At the LAK on r2SCAN geometries level, an O atom (bonded to 1 In, 1 Ga and 2 Zn; 3.21 Å from the defect) at an O vacancy (charge +2; the missing O was bonded to 2 In, 1 Ga and 1 Zn; nearest metals Ga at 2.2 Å, In at 2.3 Å, In at 2.6 Å, Zn at 3.7 Å and Zn at 3.7 Å) in underdense amorphous InGaZnO4 of density 5.53 g/cm³ (remark: such values missed their lab check; a learned potential made the glass; includes a lasting rearrangement of the glass) shows a ¹⁷O quadrupole coupling constant (C_Q) of -3.54 MHz.